Simulation summary

monoclinic Al11AuMg17 (Cm, No. 8) / DFT (r2SCAN) / DOS at EF with SOC: 0.32 per eV per atom
trigonal Sr3P2O2S6 (P-3m1, No. 164) / hybrid DFT (HSE06) / calculated direct band gap: 2.83 eV / bandgap calculated with spin–orbit coupling (SOC): 2.83 eV
monoclinic Ga4Cu2La3 (C2/m, No. 12) / DFT (r2SCAN) / L* value: 76 / CIELAB a*: -1 / b*: 0.00 / chroma in the CIE L*a*b* colour space: 1
monoclinic WMn2O5 (C2/c, No. 15) / r2SCAN+U / elastic constant C44: 45.8 GPa / elastic constant C55: 63.7 GPa / elastic constant C66: 47.0 GPa / elastic constant C15: 19.9 GPa / elastic constant C25: 11.5 GPa / elastic constant C35: -38.2 GPa
monoclinic PbRb3F7 (Cm, No. 8) / DFT (r2SCAN) / electron effective mass along an axis tilted 14 degrees from [101]: 1.2 m_e / me* along b: 1.2 m_e / electron effective mass along an axis tilted 6 degrees from [10−1]: 1.3 m_e
triclinic VP2S6 (P1, No. 1) / r2SCAN+rVV10 shifted to the HSE06 gap / refractive index at 589 nm in a direction 19° from the a axis: 2.48 / refractive index for 589 nm light polarised at an angle of 27° to the b-axis: 2.59 / n(589 nm) at 18° from c: 2.95
cubic Al20Cr2Yb (Fd-3m, No. 227) / DFT (r2SCAN) / K0: 91 GPa
rhombohedral ScNi2BiO6 (R3, No. 146) / r2SCAN+U / magnetic moment per atom: 0.00 μB per atom
rhombohedral Cr3FeMn2O8 (R-3m, No. 166) / r2SCAN+U shifted to the HSE06 gap / energy at which direct absorption first reaches 1 per micrometre: 3.05 eV / calculated E_onset − Eg: 0.01 eV / energy at which direct absorption first reaches 10 per micrometre: 3.25 eV / coefficient of direct absorption for 589 nm light: 0.00 per μm / η_max of an ideal 0.5 μm thick solar cell (direct transitions only): 3.9 %
trigonal PdS2O6F2 (palladium(II) fluorosulfate) (P-3, No. 147) / r2SCAN+rVV10 / electron density-of-states effective mass: 26 m_e / effective DOS Nc (T = 300 K): 3.3e+21 cm^-3 / splitting between the lowest CB and the next like-spin CB: 0.00 eV / exchange splitting between the conduction band minima of the two spin channels: 3.09 eV / valence-band hole effective mass: 3.0 m_e / mdh*: 6.5 m_e
triclinic C16H13Cl2P (P-1, No. 2) / r2SCAN+rVV10 / energy above the convex hull: 199 meV/atom / crystal binding energy relative to isolated atoms: 5.02 eV per atom / D_calc: 1.45 g cm⁻³
tetragonal IrRh2Ni (I4/mmm, No. 139) / DFT (r2SCAN) / electric field gradient (EFG) Vzz at nickel nuclei: -3.94 ×10²¹ V/m² / ηQ(Ni): 0.01 / absolute value of eQV_zz/h at the nickel nucleus: 15.4 MHz / highest ν_NQR(Ni): 7.71 MHz / electric field gradient (EFG) Vzz at rhodium nuclei: 0.87 ×10²¹ V/m² / ηQ(Rh): 0.16
tetragonal Al7Co6Pr7 (P4/mbm, No. 127) / DFT (r2SCAN) / average volume of praseodymium atoms by Bader partitioning: 22.0 Å^3 / average volume of cobalt atoms by Bader partitioning: 21.9 Å^3 / average volume of aluminum atoms by Bader partitioning: 17.7 Å^3
LuOF (P21/c) / DFT (r2SCAN) / electric field gradient (EFG) Vzz at lutetium nuclei: 9.79 ×10²¹ V/m² / ηQ(Lu): 0.86 / absolute value of eQV_zz/h at the lutetium nucleus: 826 MHz / highest ν_NQR(Lu): 163 MHz / electric field gradient (EFG) Vzz at oxygen nuclei: 0.78 ×10²¹ V/m² / ηQ(O): 0.18
monoclinic Li3N2H16B3 (P21, No. 4) / DFT (r2SCAN) / average volume of lithium atoms by Bader partitioning: 3.6 Å^3 / average volume of boron atoms by Bader partitioning: 3.9 Å^3 / average volume of nitrogen atoms by Bader partitioning: 14.9 Å^3 / average volume of hydrogen atoms by Bader partitioning: 9.0 Å^3
tetragonal SnNi12Ti3 (P4/mmm, No. 123) / DFT (r2SCAN) / DOS at EF with SOC: 0.11 per eV per atom